Calculated properties

compound	symmetry	system	method	remark	¹³⁹La isotropic hyperfine coupling constant [MHz]	anisotropic ¹³⁹La hyperfine coupling constant b (A∥ = a + 2b) [MHz]
hexagonal La2O3	P-3m1, no. 164	yttrium–yttrium complex (Y_{La}–Y_{La}), charge +1, spin 1/2, about Cs symmetry, nucleus: La with 7 O at 2.33 to 2.93 Å, 2.93 Å from the atom with the most spin	DD-PBE0 on HSE06 geometries	the isotropic part lacks core polarization	-1.38	2.34